First-principles data

compound	case	functional	remark	work function of the adsorbate-covered surface [eV]
bare NiAl(110)	intact adsorbed SiH4, coverage 1.08 per nm²	r²SCAN on r²SCAN+rVV10 geometries	partly dissociated, with a bond stretched by over 18%	4.60
clean Ir(111)	intact adsorbed NMe3, adsorbate coverage of 0.98 per nm²	r²SCAN on r²SCAN+rVV10 geometries	-	4.22
bare TiN(100)	intact adsorbed H2O2, coverage 0.86 per nm²	r²SCAN on r²SCAN+rVV10 geometries	at best metastable, as a reacted form is lower	3.01
bare Ru(0001)	reacted CoCp(CO)2 (split into C6H5CoO (on Ru) and CO (on Ru)), coverage 0.99 per nm²	r²SCAN on r²SCAN+rVV10 geometries	other products may be lower	4.55